DFT results

Formula; Symmetry; System; Method; Remark; Result
tetragonal Ba2PbRuS6; No. 123; at a pressure of 2 GPa; mBEEF; doubtful; spin polarisation of the electronic states near the Fermi level -54.80 %
rhombohedral BiCa2O6Pb; No. 146; -; MS2; -; density of electronic states g(E) within roughly 0.2 eV on either side of the Fermi level 0.179 states/eV per atom
monoclinic Hg3S5Zn2; No. 8; -; EV93; -; conduction-band effective mass 0.12 m_e
tetragonal GaLaNPt; No. 129; -; hybrid DFT (HSE06); doubtful: it includes the strain energy of another functional's geometry; formation energy from the elements -1.13 eV/atom